Simulation summary

MgIn2SnAs4 (I-42m), at 1 GPa; MACE-MPA-0+D3(BJ) (machine-learned potential) (remark: without LO-TO splitting); top zone-centre optical mode 315 1/cm
monoclinic AlGa2InP2As2 (Cm); HSE06; volumetric mass density 4.467 g/cc; average distance from each atom to its closest neighbor 2.419 Å; lattice parameter a 13.33 Å; b-axis length 4.007 Å; c lattice constant 6.966 Å; β (conventional cell) 100.0 degrees
spinel magnesium orthogermanate, -2% biaxial strain in the (001) plane; PBEsol; E_strain 7.844 meV atom⁻¹; mean in-plane stress σ_∥ (positive = tensile) -6.415 GPa
tetragonal Ca6La3SrBa2 (I4mm), -1.5% biaxial strain in the (110) plane; PBEsol; mean atomic volume 42.0 Å3/atom
rhombohedral Zr3N2 (R-3m); PBEsol; formation energy -1.58 eV per atom
hexagonal InPd (P6/mmm); LDA; average DOS within approximately ±0.2 eV of the Fermi level 0.392 states/eV per atom; energy relative to the P213 phase 41.39 meV atom⁻¹
trigonal Al2GaBAs4 (P3m1); r²SCAN; lowest optical-branch frequency at the BZ center (negative for an imaginary mode) 57.80 1/cm; average lattice thermal conductivity at 300 K 21.01 W/(m·K); 300 K lattice thermal conductivity (LTC) transverse to the c axis 22.77 W/(m·K); κ_ph ∥ c at 300 K 17.49 W/(m·K); orientation-averaged phonon thermal conductivity at 300 K for isotopically pure material 21.23 W/(m·K)
tetragonal K2GeF2Cl4 (I4/mmm); LDA; electron effective mass 0.61 m0
cubic GaIrZrMg (F-43m); HSE06; calculated minimum direct band gap 1.823 eV
triclinic Hg2Cd4S4TeSe (P1), +3% biaxial strain in the (001) plane; HSE06; calculated band gap E_g 1.00 eV
cubic CuPdMgGe (F-43m); MACE-MPA-0 (machine-learned potential); mean atomic volume 15.2 Å3/atom
CuPt-type AlInP2, -3% biaxial strain in the (0001) plane, other dimensions held; SCAN+rVV10; E_strain 27.25 meV atom⁻¹; mean in-plane stress σ_∥ (positive = tensile) -6.667 GPa